| Crystal | Space group | Case | Method | Remark | Substitution energy E_sub [eV] |
|---|---|---|---|---|---|
| rhombohedral AlGa3O6 | No. 146 | In_Al center, site fraction 1/4 | PET-MAD-S 1.6 (machine-learned potential) | - | 4.30 |
| tetragonal Pb3SSe2 | No. 139 | As_Se center, site fraction 1/10 | DFT-r2SCAN | - | 1.81 |
| HfZrS4 | P2/m | Bi substituting for Hf, 1 in 4 | PET-OMAD-S (machine-learned potential) | doubtful: it includes the strain energy of another functional's geometry | 4.74 |
| CaMg2Bi2 | P-3m1 | In substituting for Mg, 1 in 12 | DFT-r2SCAN | - | 1.42 |
| trigonal MoNbSSe3 | No. 156 | Br_Se center (site 1 of 3), site fraction 1/12 | revTPSS | doubtful: it includes the strain energy of another functional's geometry | 0.56 |
| MnP-type NiSi | Pnma | Ga substituting for Si, 1 in 16 | DFT-PBEsol | - | 0.36 |
| Mg5ZnO6 | Cmmm | Bi substituting for Mg (site 2 of 3), 1 in 10 | DFT-r2SCAN | doubtful: it includes the strain energy of another functional's geometry | 8.95 |
| Hf2Zr2CN3 | R-3m | B substituting for N (next to 3 Hf and 3 Zr), 1 in 12 | MACE-MPA-0 (machine-learned potential) | - | 2.29 |
| InGaSe2 | P-3m1 | Ge substituting for Ga, under -1.2% of biaxial strain in the (0001) plane, 1 in 8 | PBE+D3(BJ) | doubtful | 1.38 |
| cubic Zr3HfC4 | No. 221 | Nb_Hf center, site fraction 1/4 | DFT-PBEsol | - | 0.63 |
| monoclinic InScSi2O7 | No. 5 | Zn_In center, site fraction 1/4 | DFT-PBEsol | - | 2.79 |
| Al6P4AsSb | Cm | Si substituting for P (site 2 of 4), 1 in 12 | DFT-PBEsol | - | 2.01 |
| 6R-CaSi2 | - | Sr_Ca center, site fraction 1/8 | SCAN | doubtful: it includes the strain energy of another functional's geometry | 0.15 |
| 6R-TaS2 | No. 160 | P_S center (site 4 of 4), site fraction 1/16 | DFT-r2SCAN | doubtful: it includes the strain energy of another functional's geometry | 2.00 |
| cubic Y2O3 | Ia-3 | La substituting for Y (site 2 of 2), 1 in 16 | SevenNet-l3i5 (machine-learned potential) | - | 0.43 |
| cubic Laves phase Ir2Sr | - | Ru_Ir center, site fraction 1/16 | DFT-PBEsol | - | 0.90 |
| CuAu-type BiNa | - | Ti_Na center, site fraction 1/16 | MACE-MPA-0 (machine-learned potential) | - | 1.13 |
| zincblende GaP | - | Si_Ga center, site fraction 1/16 | DFT-PBEsol | doubtful: it includes the strain energy of another functional's geometry | 1.35 |
| AlMoB MAB phase | - | Pb_Al center, site fraction 1/10 | DFT-PBE | doubtful: it includes the strain energy of another functional's geometry | 3.42 |
| gamma-Si3N4 | Fd-3m | Ga substituting for Si (4-fold site), 1 in 12 | DFT-PBE | - | 3.15 |
| rhombohedral GeSi5N8 | No. 166 | Ce_Si center (4-fold site), site fraction 1/20 | DFT-PBE | doubtful | 1.68 |
| 3C-SiC | - | B_Si center, site fraction 1/16 | DFT-PBEsol | - | 2.37 |
| tetragonal SnMg2SiN4 | No. 82 | Ge_Si center, site fraction 1/4 | DFT-PBEsol | doubtful: it includes the strain energy of another functional's geometry | 2.37 |
| pyrite-type OsS2 | Pa-3 | N substituting for S, 1 in 32 | DFT-r2SCAN | - | 3.47 |